Calculations on bismuth-site vanadium in rhombohedral Bi₂Se₃ with r²SCAN+rVV10 yield a unpaired electrons (charge +1) of 1, a unpaired electrons (charge 0) of 2, a unpaired electrons (charge -1) of 3, a local moment on the V atom (charge +1, in its PAW sphere) of 1.51 μB, a local moment on the V atom (charge 0, in its PAW sphere) of 1.96 μB and a local moment on the V atom (charge -1, in its PAW sphere) of 2.56 μB.
With transition-state theory on PBEsol, we obtain for a single Os adatom on Ru(10-10) (remark: the same calculation in r2SCAN+rVV10 missed its lab check on barriers; functionals disagree on its spin) a rate per path of hopping in the easiest direction (25 °C) of 150 s⁻¹, a rate per path of hopping in the easiest direction (100 °C) of 18000 s⁻¹, a rate per path of hopping in the easiest direction (250 °C) of 4e+06 s⁻¹ and a rate per path of hopping in the easiest direction (400 °C) of 8.1e+07 s⁻¹.
With harmonic transition-state theory on RPBE//rev-vdW-DF2, we obtain for the reaction Co(cyclo[CCHCHCHCH])(Cp)* → Co(Cp)* + cyclo[CCHCHCHCH]* on Co(0001) (remark: an adsorbate's ring lies on the surface, and has nearly left its metal; the saddle has no imaginary mode on a rigid slab) a log10 of the forward rate constant in s⁻¹ (200 °C) of 6.1, a log10 of the forward rate constant in s⁻¹ (300 °C) of 7.4 and a log10 of the forward rate constant in s⁻¹ (400 °C) of 8.3.
Calculations on cleavage fracture on a (100) plane decorated with Al_Mo substitutional defects in Mo (Im3̄m) (2.52 Al per nm² or 1 per 4 primitive cells of the plane, neutral cell, cut between atomic planes 1.58 Å apart) with r2SCAN (remark: this method missed its lab check; r2SCAN probably overstates the clean faces' magnetism) yield a change in the relaxed work of separation per Al atom (its segregation energy from the crystal to the new surface, negative if it embrittles) of -1.23 eV and a relative change in the relaxed work of separation (from the pure crystal's) of -7.3 %.
With r2SCAN, we obtain for diffusion of interstitial gallium in TiTaN₂ (I4₁/amd) (an ordered alloy) a Bader charge of Ga (at the transition state) of 1.01 e, a magnetic moment of Ga (at the transition state) of 0 μB, a relaxation volume (at the transition state) of 23.6 Å³, a shortest Ga-N distance (at the transition state) of 1.84 Å and a shortest Ga-Ti distance (at the transition state) of 2.21 Å.
Calculations on titanium-site ruthenium (Ru_Ti) in rutile TiO₂ (P4₂/mnm) (charge 0, spin 1, about D2h symmetry, nucleus: Ti with 6 O at 1.91 to 1.99 Å, 3.59 Å from the atom with the most spin, mean of 4 alike) with PBEsol on HSE06 geometries (remark: not checked against measurements) yield a quadrupole coupling eQVzz/h of ⁴⁷Ti of -16.0 MHz.
With r²SCAN ΔSCF, we obtain for a Zn atom (neighbours O at 2.00 and 2.08 Å; H at 1.72 Å; nearest metal Zn at 2.65 Å; 1.62 Å from the defect) at an O vacancy holding one H (charge -1; as H on metal; the missing O was bonded to 4 Zn; nearest metals Zn at 1.6 Å, Zn at 1.8 Å, Zn at 1.8 Å, Zn at 2.5 Å and Zn at 3.4 Å) in amorphous Ga-Zn mixed oxide with a molar Ga-to-Zn ratio of 1:5 (remark: not checked against measurements; a learned potential made the glass; metals trap two of the electrons, and in HSE06 such forms are almost never as stable as charge +1; without the cell's charged background, about 0.2 eV higher per unit of positive charge) a core-level Zn 2p binding-energy shift (relative to its element's mean in the defect-free film) of 0.23 eV.
Calculations on the surface step with line direction [11̄2] on the (110) plane of Ir (Fm3̄m) (unreconstructed, one layer high, from the vicinal (11 9 -1) surface with terraces 11.1 Å wide, mean over the Ir atoms with 11 neighbours within 3.25 Å) with PBEsol yield an outward displacement from the bulk site (normal to the vicinal surface) of 0.05 Å, a mean change in its bond lengths from the bulk of -0.4 % and a centre of its occupied d states (relative to the Fermi level) of -3.72 eV.
With ωB97M-V/SMD//B3LYP-D4 with 12 explicit outer waters, we obtain for the aqueous-phase ligand substitution step [Mn(C₃H₄N₂)(H₂O)₅]²⁺ + C₃H₄N₂ ⇄ [Mn(C₃H₄N₂)₂(H₂O)₄]²⁺ + H₂O (ligand, in any protonation state: imidazole) (remark: this method missed its lab check; the method's mean absolute error on like measurements is 2.5 log units) a log10 of the binding constant at 25 °C of 3.0 and a standard Gibbs energy of reaction at 25 °C of -17.3 kJ/mol.
Calculations on As on Ga's site next to B on Ga's site in zinc-blende GaAs (F-43m) (charge +1, spin 1/2, about Cs symmetry, nucleus: Ga with 4 As at 2.45 to 2.49 Å, 5.72 Å from the atom with the most spin) with r²SCAN on HSE06 geometries (remark: the isotropic part lacks core polarization; in a test radical the isotropic part was over 25% off the all-electron value) yield an isotropic ⁶⁹Ga hyperfine coupling a of 114 MHz and an axial ⁶⁹Ga hyperfine coupling b (A∥ = a + 2b) of 5.60 MHz.
With r²SCAN-D4/SMD//B3LYP-D4 with no outer waters and a literature proton hydration energy, we obtain for the acid dissociation [Mn(C₄H₄O₆)(H₂O)₃] ⇌ [Mn(C₄H₃O₆)(H₂O)₃]⁻ + H⁺ in water (ligand, in any protonation state: L-tartrate) (remark: the same calculation in ωB97M-V/SMD missed its lab check; the method's mean absolute error on like measurements is 4.0 log units) a pKa at 25 °C of 12.0.
With PBE0-D3(BJ) on r²SCAN+rVV10 geometries, we obtain for the reaction Zn-O + HCl → Zn-Cl + H-O of one molecule with one Zn-O bond in amorphous-phase Zn₂SiO₄ (at one 2 Å bond picked as typical, with the attacked Zn bonded to 5 O, and the leaving O to 4 Zn at angles of 87°, 119° and 126° to the bond) (remark: a learned potential made the glass; the molecule falls apart with no barrier) a computed gap of the cell at Γ (in the product) of 4.81 eV.
With CCSD(T)//ωB97X-D3(BJ), we obtain for the gas-phase formation of TiBr₃Cl and TiBrCl₃ from TiBr₄ and TiCl₄ via ligand exchange (remark: not checked against measurements) a reaction enthalpy at 298 K of 0.5 kJ/mol.
Calculations on polar orthorhombic HfO₂ (space group 29) with cation-site Sc at 6.25% and compensating O vacancies on 1.56% of the O sublattice (clamped to the polar phase's (001) plane at -1% biaxial strain, in its own lowest orientation, one quasi-random Hf30Sc2O63 cell) with PBEsol (remark: not checked against measurements) yield a shortest edge of the pseudocubic cell of 4.967 Å, a middle edge of the pseudocubic cell of 5.087 Å and a longest edge of the pseudocubic cell of 5.169 Å.
Calculations on H-decorated O vacancy near the interface of amorphous HfO₂ on amorphous SiO₂ (2.7 Å into the amorphous HfO2 from interface 1) with HSE06 (remark: one site in one model; the passivant doesn't stay bonded at the defect; this method missed its lab check) yield an isotropic Hf-177 hyperfine coupling of the atom with the most spin (charge state +2) of 160.9 MHz.
With HSE06-D3(BJ)//r²SCAN+rVV10, we obtain for the etch step *HfF4 + *O + HF(g) + HF(g) → *HfF4-F + *O-H + HF(g) (HF splitting its H-F bond over HfF4 and O, with a second HF as the proton's relay) on fluorinated m-HfO₂(1̄11) with 18.3 F/nm² (at a site where one Hf atom starts bonded to O at 1.96, O at 1.98, O at 2.22, F at 2.01, F at 2.05, F at 2.14, F at 2.34 Å, 1.31 nm² cell) (remark: not checked against measurements; the surface is metastable, as it has a lower form) an activation barrier (from the adsorbed state) of 1.41 eV and a transition-state energy (relative to the separated reactants) of 0.27 eV.
With r2SCAN, we obtain for an O dangling bond with one Si backbond near the interface of SiO₂ on Si₀.₅Ge₀.₅(001) pseudomorphic to Si (5.3 Å into the amorphous SiO2 from interface 1, total charge 0, reaction: O-H → bare O + H on a nearby anion) (remark: one path at one site in one model; only H's modes are counted; not checked against measurements) a zero-point correction to the forward barrier (with hydrogen) of -0.088 eV, a zero-point correction to the forward barrier (with deuterium) of -0.062 eV, a zero-point correction to the reverse barrier (with hydrogen) of -0.092 eV, a zero-point correction to the reverse barrier (with deuterium) of -0.065 eV, a zero-point correction to the reaction energy (with hydrogen) of 0.004 eV and a zero-point correction to the reaction energy (with deuterium) of 0.003 eV.
Calculations on the gas-phase formation of W(CH₃)₅Cl and CH₄ from W(CH₃)₆ and HCl by protonolysis with ωB97M-V//ωB97X-D3(BJ) yield a Eckart tunneling factor at the highest transition state (100 °C) of 1.1, a Eckart tunneling factor at the highest transition state (200 °C) of 1, a Eckart tunneling factor at the highest transition state (300 °C) of 1 and a Eckart tunneling factor at the highest transition state (400 °C) of 1.
With r2SCAN, we obtain for Zn₀.₆₇Mg₀.₃₃O:Se (wurtzite, 4.17% of anion sites substituted) (stress-free, one quasi-random Zn32Mg16O46Se2 cell, single domain) (remark: the same calculation in r2SCAN+rVV10 missed its lab check) a piezoelectric constant d33 of 14.8 pm/V, a piezoelectric constant d31 of -6.7 pm/V, a piezoelectric constant d15 of -10.3 pm/V and a piezoelectric constant d33,f of a clamped film (along c) of 7.64 pm/V.
With G0W0@ωB97X-D3(BJ)//ωB97X-D3(BJ), we obtain for gaseous W(CO)4(thf) (name: tetracarbonyl(tetrahydrofuran)tungsten) (remark: not checked against measurements) a binding energy of occupied level 19 (counted from the highest, with levels of like energy grouped) of 18.0 eV, a binding energy of occupied level 20 (counted from the highest, with levels of like energy grouped) of 18.5 eV, a binding energy of occupied level 21 (counted from the highest, with levels of like energy grouped) of 18.5 eV, a binding energy of occupied level 22 (counted from the highest, with levels of like energy grouped) of 21.2 eV, a binding energy of occupied level 23 (counted from the highest, with levels of like energy grouped) of 21.3 eV and a binding energy of occupied level 24 (counted from the highest, with levels of like energy grouped) of 25.3 eV.
With rev-vdW-DF2, we obtain for an ordered monolayer of C6H6O (R-OH → RO* + H*, R = phenyl, H* on a surface anion) on clean MgO(100) surface (4.55 molecules per nm², 2 per cell) (remark: not checked against measurements; protons moved, so the layer isn't quite the equation's product) a reaction energy per molecule (from the uncoated surface and the gas, negative if favourable) of -1.03 eV and a reaction energy per area (from the uncoated surface and the gas, negative if favourable) of -4.7 eV/nm².
Calculations on the reaction Hf-O + HCl → Hf-Cl + H-O of one molecule with one Hf-O bond in amorphous-phase Hf₂Si₂O₅N₂ (at one 2.33 Å bond picked as typical, with the attacked Hf bonded to 5 O and 3 N, and the leaving O to 1 Si and 2 Hf at angles of 92° and 100° to the bond) with r²SCAN+rVV10 (remark: a learned potential made the glass; other bonds change too; the molecule falls apart with no barrier; includes a lasting rearrangement of the glass) yield a zero-point correction to the reaction energy (from the free gas and the empty glass) of 0.16 eV.
With r2SCAN, we obtain for a Ga atom (bonded to 4 O; 3.66 Å from the defect) at interstitial H (charge -1; as a hydroxyl; nearest metals Ga at 2.3 Å, Ga at 2.5 Å, Ga at 2.6 Å, Zn at 2.7 Å and Ga at 2.9 Å) in amorphous Ga-Zn oxide (Ga:Zn = 5:1) (remark: such values missed their lab check; a learned potential made the glass; metals trap two of the electrons) a quadrupole coupling C_Q of ⁷¹Ga of -6.0 MHz and a field-gradient asymmetry η of 0.59.
Calculations on gallium-site iron next to lithium at an interstitial site (Fe_Ga–Liᵢ) in β-Ga₂O₃ (charge +1, spin 5/2, on the Ga site with 6 O at a mean 2.00 Å, about C1 symmetry, nucleus: O with 2 Ga at 1.84 Å and 1 Fe at 1.95 Å, 1.95 Å from the atom with the most spin) with DD-PBE0 on HSE06 geometries yield an isotropic ¹⁷O hyperfine coupling a of -15.8 MHz, an axial ¹⁷O hyperfine coupling b (A∥ = a + 2b) of -1.90 MHz, a quadrupole coupling eQVzz/h of ¹⁷O of 5.92 MHz and a net spin on the atom (in its Voronoi cell) of 0.112 electrons.